(110) Cu2CdGeSe4 surface (Pmn21, #31), slab thickness = 10.4 Å by SOGGA → ionization potential 4.76 eV
ScAgTe2O8 (Cmmm), (010) surface, 7.1 Å film by r²SCAN → ionization potential 5.88 eV
MoSTe (Imm2, #44), atomically thin sheet, 2L by TASK → ionization potential 4.96 eV
MnSbS2Cl (Pnma), (010) surface, 7.5 Å film by r2SCAN+rVV10 (remark: not the ground state) → ionization potential 5.57 eV
CuBiO3, (001)-cut slab, around 13 Å in thickness, indices relative to the ordered structure's axes, outermost Bi exchanged for P by HSE06 → ionization potential 7.48 eV
RbLiZnO2 (C2/m), (100) surface, 14.3 Å film by HSE06 → ionization potential 3.70 eV
(11-20) ZnWN2 surface (P63/mmc, #194), slab thickness = 7.2 Å by r²SCAN → ionization potential 3.99 eV
In2TeS, sheet by LDA (remark: doubtful) → ionization potential 5.93 eV
AuGeP2 (I-42d), (110) surface, 7.8 Å film by r²SCAN → ionization potential 5.25 eV
KNaNbOF5 (P4/nmm), (100) surface, 8.9 Å film by r²SCAN → ionization potential 8.32 eV
(010) CaYAgS3 surface (P21/m, #11), slab thickness = 7.8 Å by HLE17 → ionization potential 6.43 eV
B2PSb (R3m), (11-20) surface, 3.5 Å film by r²SCAN → ionization potential 5.57 eV
(110) RbCdGeAs2 surface (P-1, #2), slab thickness = 12.5 Å by PBEsol → ionization potential 3.77 eV
(11-20) ZnO surface (R3m, #160), slab thickness = 4.8 Å by HISS → ionization potential 7.32 eV [experiment: ZnO (P63mc): ionisation energy = 7.47 eV]
(010) SrMgZn2F8 surface (Cmmm, #65), slab thickness = 10.6 Å by vdW-DF3-opt1 → ionization potential 7.67 eV
(001) beta-PbO2 surface, slab thickness = 3.4 Å by PBEsol → ionization potential 7.82 eV
PbMn2Cl6 (P-31m), (11-20) surface, 12.9 Å film by PBEsol → ionization potential 5.78 eV
VSe2H (R3m, #160), atomically thin sheet, 5L by r²SCAN (remark: doubtful) → ionization potential 5.48 eV
(010) La4N2O3 surface (C2/m, #12), slab thickness = 3.7 Å by PBEsol → ionization potential 2.80 eV
(010) Cs2Cd2OSe2 surface (C2/m, #12), slab thickness = 6.5 Å by HISS+SOC → ionization potential 5.14 eV
(001) BaMgS2 surface (Pnma, #62), slab thickness = 13.8 Å by r²SCAN (remark: doubtful: the cell's symmetry or starting geometry may have kept it from a lower structure) → ionization potential 5.82 eV
(001) Tl2TeCl2Br4 surface (C2/m, #12), slab thickness = 12.1 Å by WC → ionization potential 6.40 eV
(001) AgBS2 surface (C2/c, #15), slab thickness = 6.9 Å by r²SCAN → ionization potential 6.30 eV
(001) IrPTe surface (P213, #198), slab thickness = 12.0 Å by HSE06 → ionization potential 5.26 eV
(001) LaBiO4 surface (C2/c, #15), slab thickness = 10.3 Å by r²SCAN → ionization potential 5.93 eV
(010) BaAgBiTe3 surface (P21/m, #11), slab thickness = 9.0 Å by LDA → ionization potential 4.90 eV
(110) Cu2SnS2Se surface (Cmc21, #36), slab thickness = 17.3 Å by N12-SX → ionization potential 5.18 eV
(10-10) Cs5CuBi2 surface (R-3m, #166), slab thickness = 5.6 Å by HSEsol (remark: doubtful: the k-mesh, or the interpolation on it, may be too coarse) → ionization potential 1.53 eV
(11-20) RbZnP surface (P63/mmc, #194), slab thickness = 10.1 Å by r²SCAN → ionization potential 3.65 eV
(010) RbBr2Cl surface (Cm, #8), slab thickness = 10.2 Å by mTASK → ionization potential 6.74 eV
Zr2Pt2GaBi (I-42d), (110) surface, 11.2 Å film by HSEsol+SOC → ionization potential 4.06 eV
(10-10) YSeF surface (P63/mmc, #194), slab thickness = 10.5 Å by HISS+SOC → ionization potential 7.20 eV